formula; symmetry; case; theory; remark; result
zinc-blende GaAs; #216; pair made of magnesium at the gallium position and nitrogen at the arsenic position, charge -1, atom: Mg with 1 N at 2.12 Å and 3 As at 2.62 Å, part of the defect; PBEsol ΔSCF on r2SCAN geometries; "such values missed their lab check, which had only other elements; one k-point can split like atoms by about 0.3 eV; the frozen core may make Mg's shifts 10 to 20% too large"; core-level Mg 2p binding-energy shift (relative to Mg on Ga's site at charge -1) 0.59 eV
cubic Sc2O3; #206; pair made of magnesium at the scandium position and the oxygen vacancy, charge +1, on the Sc site with 6 O at 2.08 to 2.16 Å, atom: Mg with 5 O at 2.00 to 2.11 Å, part of the defect; r2SCAN ΔSCF; "such values missed their lab check, which had only other elements; the frozen core may make Mg's shifts 10 to 20% too large"; "core-level Mg 2p binding-energy shift (relative to Mg on Sc's site at charge -1) 0.41 eV; initial-state part of the Mg 2p shift (relative to Mg on Sc's site at charge -1) 0.44 eV; final-state (screening) part of the Mg 2p shift (relative to Mg on Sc's site at charge -1) -0.03 eV"